First-principles data

compound & symmetry & system & method & remark & result \\
\hline
AlGaInP₃ & Imm2, orthorhombic & - & PET-OMAD-S (machine-learned potential) & - & mean atomic volume 21.9 Å³/atom \\
ZrHfO₄ & P4̄m2, tetragonal & +1.5% biaxial strain in the (100) plane & DFT (r2SCAN) & - & c lattice constant 5.294 angstrom; density ρ 8.101 g/cm3; ⟨d_NN⟩ 2.060 angstrom; min. Zr–1NN distance 2.054 angstrom; d_max from Zr to its first coordination shell 2.081 angstrom; lattice strain perpendicular to the (100) planes -1.164 % \\
AlGaLi₂O₄ & C2/m, monoclinic & - & DFT-PBEsol & - & density ρ 4.282 g/cm3; ⟨d_NN⟩ 1.976 angstrom; lattice parameter along the a axis 9.684 angstrom; cell parameter along the b axis 2.858 angstrom; c lattice constant 4.964 angstrom; conventional unit cell angle β 99.73 ° \\
BiYSbO₄Br & I4/mmm, tetragonal & +1.5% biaxial strain in the (001) plane, other dimensions held & PET-OMat-S (machine-learned potential) & - & energy relative to the unstrained structure 5.805 meV atom⁻¹; avg. in-plane stress (+ = tension) 3.473 GPa \\
Ni₂CoSi & Fm3̄m, cubic & - & DFT-PBEsol & - & net magnetic moment μ 0.28 μB per atom \\
W₃Hf₂N₅ & R3̄m, rhombohedral & on the lattice of Hf2Nb3N5 & DFT-PBEsol & - & ⟨d_NN⟩ 2.180 angstrom; average of the 6 shortest interatomic distances from the W site 2.188 angstrom \\
Co₆ZrGe₃Si₃ & P6̄m2, hexagonal & - & SevenNet-0 (machine-learned potential) & - & elastic stiffness constant C44 48.73 GPa; Poisson's ratio (Hill) 0.363; polycrystalline longitudinal elastic wave velocity v_l 6.183 km/s; transverse acoustic velocity v_T in polycrystalline form 2.864 km/s; Debye temperature Θ_D from the average sound velocity 410.6 K \\
Sn₂CdCa & P4/mmm, tetragonal & +2.4% biaxial strain in the (001) plane & DFT-PBE & - & lattice strain perpendicular to the (001) planes -1.816 % \\
NiZnSn2 & P-3m1 & -2% biaxial strain in the (0001) plane & DFT (r2SCAN) & doubtful & energy relative to the unstrained structure 8.770 meV atom⁻¹ \\
Al₃Ag & P4/mmm, tetragonal & on the lattice of CoAl3 & EAM (force field) & without LO-TO splitting & top zone-centre optical mode 327 cm^-1 \\
AlGaAsSb & R3m, rhombohedral & +1% uniaxial strain along [0001] & DFT-PBEsol & - & mean transverse strain ε_trans -0.199 % \\
Mo₂W₂S₇Se & P3m1, trigonal & +1% biaxial strain in the (0001) plane & HSE06@PBE & - & theoretical E_gap 0.95 eV \\
Ca2Mn3O8 & C2/m & - & PBE+U & - & formation energy from the elements -2.43 eV atom⁻¹ \\
SiGe₃ & P3m1, trigonal & - & DFT-PBEsol & - & lattice parameter along the a axis 3.947 angstrom; c lattice constant 19.55 angstrom; density ρ 4.645 g/cm3; ⟨d_NN⟩ 2.417 angstrom; min. Ge–1NN distance 2.408 angstrom; d_max from Ge to its first coordination shell 2.467 angstrom \\
Ti2SiGe3 & C222 & -2% biaxial strain in the (001) plane & MACE-MPA-0 (machine-learned potential) & - & mean atomic volume 15.1 Å³/atom \\
Al₄GaP₅ & Imm2, orthorhombic & -1% uniaxial strain along [010] & PET-OMat-S+D3(BJ) (machine-learned potential) & - & mean atomic volume 20.1 Å³/atom \\
MoWNb & P3m1, trigonal & - & DFT-PBEsol & - & theoretical E_gap 0.00 eV \\
SiC & P6̄m2, hexagonal & +2.4% biaxial strain in the (0001) plane & GFN1-xTB (tight binding) & - & lowest ω_opt(Γ) (< 0 if imaginary) 11.70 cm^-1 \\
TiHfPb₂O₆ & Pmm2, orthorhombic & +0.5% biaxial strain in the (001) plane & DFT-PBEsol & - & energy relative to the unstrained structure 0.486 meV atom⁻¹; avg. in-plane stress (+ = tension) 1.100 GPa \\
AlInO₃ & Imma, orthorhombic & - & SevenNet-0 (machine-learned potential) & - & formation energy from the elements -2.22 eV atom⁻¹ \\
Ni₃PtGeSi₃ & Pm, monoclinic & +2.4% biaxial strain in the (010) plane, other dimensions held & DFT (LDA) & - & density of states N(E) averaged over approximately E_F ± 0.2 eV 0.348 states/eV per atom \\
ScAl2N3 & P3m1 & +2% biaxial strain in the (0001) plane & revTPSS & - & theoretical E_gap 2.77 eV \\
MgCo2O4 & Pmmn & - & rev-vdW-DF2 & - & theoretical minimum vertical band gap 0.691 eV \\
Pd₃Co₅Fe₂ & P3m1, trigonal & - & WC & - & net magnetic moment μ 1.42 μB per atom \\
CuSnO2 & - & sheet, +0.8% biaxial strain in its plane & RPBE & - & density of states N(E) averaged over approximately E_F ± 0.2 eV 0.345 states/eV per atom; energy relative to the unstrained structure 1.466 meV atom⁻¹; average in-plane stress (tensile positive) 0.721 N/m \\
Ge5Si7 & Cm & - & DFT (r2SCAN) & - & theoretical minimum vertical band gap 0.860 eV \\
ReC₂ & P6₃/mmc, hexagonal & - & rSCAN & - & theoretical E_gap 0.00 eV \\
trigonal Se & P3221 & +2% uniaxial strain along [0001] & optB88-vdW & - & electron effective mass m* 0.10 m_e \\
Co2ReGa & Fm-3m & - & MACE-MPA-0 (machine-learned potential) & - & formation energy from the elements 0.05 eV atom⁻¹ \\
GaInSe₂ & - & 2D sheet, +4% biaxial strain in its plane & hybrid DFT (HSE06) & - & theoretical minimum vertical band gap 1.864 eV \\
ZnCuSe₂ & Pmc2₁, orthorhombic & on the lattice of CuZnS2 & DFT-PBE & - & density of states N(E) averaged over approximately E_F ± 0.2 eV 0.513 states/eV per atom \\
GaBN₂ & Pmm2, orthorhombic & - & rev-vdW-DF2 & - & mean atomic volume 11.4 Å³/atom \\